Computed values

| Compound | Space group | Functional | Net moment [μB/atom] |
|---|---|---|---|
| Ca2GaGe3 | P63mc | r2SCAN | 0.00 |
| RaB2S4 | P4/n | r2SCAN+rVV10 | 0.00 |
| TaAgS2 | P6_3/mmc | r2SCAN+rVV10 | 0.00 |
| Al3VGe | R-3m | r2SCAN | 0.00 |
| silicane (SiH) | P-3m1 | r2SCAN | 0.00 |
| Ba2AcAu3Si3 | P-6m2 | r2SCAN | 0.00 |
| Ti3K4O6F4 | Fmm2 | r2SCAN+rVV10 | 0.00 |
| VThN3 | R3c | r2SCAN | 0.00 |
| Bi3PdZr5 | P6_3/mcm | r2SCAN | 0.00 |
| BeHgCl3 | P-1 | r2SCAN+rVV10 | 0.00 |
| Ni4P3S5 | R3 | r2SCAN | 0.09 |
| RbBrF6 | R-3m | r2SCAN | 0.00 |
| CuAs3 | Im-3m | r2SCAN | 0.00 |
| TaAuSr2O6 | I4/m | r2SCAN | 0.00 |
| Nb3Rb4SbO12 | R-3m | r2SCAN | 0.00 |
| Sn2BaBrF5 | P4mm | r2SCAN | 0.00 |